## short-circuited W(110)/wurtzite AlN(0001)/W(110) capacitor, 8 cation planes thick, bcc W strained to fit the film, abrupt single-domain model, polarized from bottom to top, with one N vacancy in the layer of cation plane 2 from the bottom, one per 42 Å², neutral cell, planes counted from the interface that the polarization points away from
r2SCAN+rVV10 results
remark: not checked against measurements
local cation–anion polar displacement normal to the interface at cation plane 8: 0.64 Å